First-principles data

crystal & symmetry & theory & bulk modulus [GPa] \\
\hline
HfPdAu2 & Pmmn & DFT-r2SCAN & 175 \\
rhombohedral Cu$_2$AuSn$_4$ & R-3m, no. 166 & DFT-r2SCAN & 82 \\
FeNiRh2 & P4/mmm & DFT-r2SCAN & 213 \\
orthorhombic Ca$_3$YSb$_2$ & Immm, no. 71 & r2SCAN+rVV10 & 43 \\
hexagonal CaSc$_5$Al$_3$ & P6$_3$/mcm, no. 193 & DFT-r2SCAN & 64 \\
monoclinic Y$_2$PdAu & P2$_1$/m, no. 11 & DFT-r2SCAN & 90 \\
tetragonal C$_8$H$_{12}$O$_8$Si & P-42$_1$c, no. 114 & r2SCAN+rVV10 & 12 \\
triclinic CaP$_3$ & P-1, no. 2 & DFT-r2SCAN & 55 \\
tetragonal CaSc$_3$Pd$_4$ & P4/mmm, no. 123 & DFT-r2SCAN & 95 \\
cubic Ta$_6$RhAu & Pm-3, no. 200 & DFT-r2SCAN & 227 \\
hexagonal Ti$_6$NiAs$_2$ & P-62m, no. 189 & DFT-r2SCAN & 149 \\
orthorhombic Ca$_6$Pd$_5$Sn & Immm, no. 71 & DFT-r2SCAN & 57 \\
DyPd2In & Fm-3m & DFT-r2SCAN & 116 \\
monoclinic Mg$_2$CdSe$_3$ & Cc, no. 9 & r2SCAN+rVV10 & 52 \\
Cu2ZrTeSe2 & C2/m & DFT-r2SCAN & 42 \\
rhombohedral FeNb$_3$(PO$_4$)$_6$ & R3, no. 146 & r2SCAN+U & 67 \\
Y2ZnAl3 & Fmmm & DFT-r2SCAN & 76 \\
orthorhombic CaMnO$_2$ & Pmmn, no. 59 & r2SCAN+U & 135 \\
triclinic Sr$_{11}$LaFe$_6$Mo$_6$O$_{36}$ & P1, no. 1 & r2SCAN+U & 166 \\
Tl2Fe3S4 & Ibam & DFT-r2SCAN & 42 \\
monoclinic TlCr$_3$Se$_5$ & C2/m, no. 12 & DFT-r2SCAN & 46 \\
Te3SeO8 & P-1 & r2SCAN+rVV10 & 44 \\
hexagonal Mg$_3$Ir & P6$_3$cm, no. 185 & DFT-r2SCAN & 81 \\
hexagonal BaPt$_3$AuGa & P-6m2, no. 187 & DFT-r2SCAN & 130 \\
orthorhombic InOCl & Pmmn, no. 59 & r2SCAN+rVV10 & 38 \\
NaBC6H3F5 & P21 & r2SCAN+rVV10 & 18 \\
rhombohedral CuMgTi(PO$_4$)$_3$ & R3c, no. 161 & DFT-r2SCAN & 137 \\
hexagonal YPt$_4$Ga$_6$ & P-6m2, no. 187 & DFT-r2SCAN & 147 \\
rhombohedral Y$_2$Zn$_{17}$ & R-3m, no. 166 & DFT-r2SCAN & 95 \\
tetragonal MgPd$_7$As$_2$ & I4/mmm, no. 139 & DFT-r2SCAN & 148 \\
CaYAuIn & P4mm & DFT-r2SCAN & 56 \\
CaSc2Zn6 & P6/mmm & DFT-r2SCAN & 71 \\